crystal, case, method, Al-F internuclear distance for the bond formed in going from reactants to products [Å], Mayer bond order of the Al–F bond formed in the reaction
product-side complex on the gas-phase ligand-exchange pathway from WOF₄ + Al(C₂H₅)₃ to WO(C₂H₅)F₃ + Al(C₂H₅)₂F, singlet, ωB97X-D3(BJ), 1.80, 0.63